Computed values

r²SCAN+rVV10//rev-vdW-DF2 run on SiH3 overlayer on the Si-terminated (011) face of IrSi (b < a < c axis setting), slab area 1.57 × 10⁻¹⁴ cm² per cell (remark: not checked against measurements; at best metastable in rev-vdW-DF2) finished: average formation energy per adsorbate with respect to SiH4 and H2 gases, 0.6 adsorbates/nm² = -1.68 eV, average formation energy per adsorbate with respect to SiH4 and H2 gases, 5.7 adsorbates/nm² = -1.29 eV, average formation energy per adsorbate with respect to SiH4 and H2 gases, 6.4 adsorbates/nm² = -1.17 eV
rev-vdW-DF2 run on atomic P adsorbed on Si-terminated PtSi(011) (axes b < a < c), slab area 1.58 × 10⁻¹⁴ cm² per cell (remark: not checked against measurements; the surface itself rearranges) finished: average formation energy per adsorbate with respect to PH3 and H2 gases, 12.7 adsorbates/nm² = -0.41 eV, average formation energy per adsorbate with respect to PH3 and H2 gases, 15.2 adsorbates/nm² = -0.30 eV